Calculated properties

In-Ga-Zn oxide (amorphous, 2:3:1 metal atomic ratio), O atom (bonded to 1 In, 1 Ga and 1 Zn; 2.86 Å from the defect) at an O vacancy holding two H (charge +2; as one H on metal and a hydroxyl; the missing O was bonded to 2 In, 1 Ga and 1 Zn; nearest metals Ga at 1.8 Å, In at 2.2 Å, Zn at 2.5 Å, In at 2.5 Å and In at 3.6 Å) by r2SCAN meta-GGA (remark: not checked against measurements; a learned potential made the glass; without the cell's charged background, about 0.2 eV higher per unit of positive charge; with the core hole its sign may differ) => initial-state O 1s binding-energy shift (relative to its element's mean in the defect-free film) 0.24 eV, initial-state O 1s binding-energy shift (relative to the same atom without the defect) 0.22 eV
In-Ga-Zn oxide (amorphous, 4:2:3 metal atomic ratio), O atom (bonded to 3 In; 2.65 Å from the defect) at interstitial H (charge +1; as a hydroxyl; nearest metals In at 2.6 Å, In at 2.6 Å, In at 2.7 Å, Ga at 2.8 Å and In at 3.0 Å) by r2SCAN meta-GGA (remark: not checked against measurements; a learned potential made the glass; without the cell's charged background, about 0.2 eV higher per unit of positive charge; with the core hole its sign may differ) => initial-state O 1s binding-energy shift (relative to its element's mean in the defect-free film) -0.18 eV, initial-state O 1s binding-energy shift (relative to the same atom without the defect) 0.15 eV